[r²SCAN with HSE06 band edges] ScAlN2 in Pmc21, Zr on Sc's site: no. of unpaired e⁻ (charge +1) = 0.00, no. of unpaired e⁻ (charge 0) = 1, no. of unpaired e⁻ (charge -1) = 2
[r²SCAN with HSE06 band edges] Co₃InSnS₂ in #166, Va_{Co} defect (remark: further charges may be stable): no. of unpaired e⁻ (charge -1) = 2, no. of unpaired e⁻ (charge -2) = 1
[r²SCAN with HSE06 band edges] Ca₃WO₆ in #148, Nb_{W} defect, site multiplicity 3, Wyckoff letter b, coordinates 0, 0, 0.5: no. of unpaired e⁻ (charge +1) = 0.00, no. of unpaired e⁻ (charge 0) = 1, no. of unpaired e⁻ (charge -1) = 0.00
[r²SCAN+rVV10 with HSE06 band edges] delta-GeS₂, Cr_{Ge} defect: no. of unpaired e⁻ (charge +1) = 1, no. of unpaired e⁻ (charge 0) = 2, no. of unpaired e⁻ (charge -1) = 3, no. of unpaired e⁻ (charge -2) = 4
[r²SCAN with HSE06 band edges] SrGaTaO₅ in #15, Ti_{Ta} defect: no. of unpaired e⁻ (charge +2) = 1, no. of unpaired e⁻ (charge +1) = 0.00, no. of unpaired e⁻ (charge -1) = 0.00, no. of unpaired e⁻ (charge -2) = 1
[r²SCAN+rVV10 with HSE06 band edges] CuTiPSe5 in P-1, interstitial Se: no. of unpaired e⁻ (charge +2) = 0.00, no. of unpaired e⁻ (charge +1) = 1, no. of unpaired e⁻ (charge 0) = 0.00
[r²SCAN with HSE06 band edges] orthorhombic-I ZrO₂, Ta_{Zr} defect: no. of unpaired e⁻ (charge +1) = 0.00, no. of unpaired e⁻ (charge 0) = 1, no. of unpaired e⁻ (charge -1) = 2
[r²SCAN+rVV10 with HSE06 band edges] Tc3Se4I in P21/c, I vacancy: no. of unpaired e⁻ (charge +1) = 0.00, no. of unpaired e⁻ (charge 0) = 1, no. of unpaired e⁻ (charge -1) = 2